{"compound": "baddeleyite-type HfO2", "system": "Sc_Hf-Si_Hf pair, charge -2, spin 1/2, about C1 symmetry, nucleus: O with 3 Hf at 2.07 to 2.13 Å, 2.8 Å from the atom with the most spin", "method": "PBEsol on HSE06 geometries", "isotropic hyperfine parameter a for ¹⁷O [MHz]": -39.5, "¹⁷O anisotropic HFCC A_aniso (A∥ = A_iso + 2A_aniso) [MHz]": -3.97, "¹⁷O quadrupole coupling constant [MHz]": 0.77, "N↑ − N↓ in the atom's Voronoi cell [electrons]": 0.049}